DFT results

- aqueous oxidation of the Ge-Ge bond of GeH3-GeH3 (a cluster model of germanium) by peracetic acid, 3 additional explicit water molecules, 1 M etchant, single-step oxidation: LC-ωPBE-D3(BJ)/SMD//B3LYP-D4 (remark: this method missed its lab check; B3LYP-D4 and ωB97M-V disagree, so the saddle may be misplaced; ωB97M-V's barriers for Ge and SiGe are far above those from measured etch rates) Gibbs energy barrier at 25 °C (largest rise from the reactants or any minimum reached first) 183.8 kJ/mol, log10 of the Eyring rate per bond in s⁻¹ (25 °C, 1 mol/L of etchant) -19.4
- β-Si3N4(0001) with respective NH2 and NH surface densities of 6.0 and 6.0 nm⁻², reaction N-H* + SiH3(NiPr2) → N-SiH2(NiPr2)* + H2 (first ligand exchange), computational cell spanning 1.50 nm^2: r²SCAN+rVV10 highest occupied level of the slab (before the step, relative to vacuum) -4.24 eV, lowest unoccupied level of the slab (before the step, relative to vacuum) -0.54 eV, change in the cell's outward dipole (at the transition state, from the surface before the step) -0.43 e Å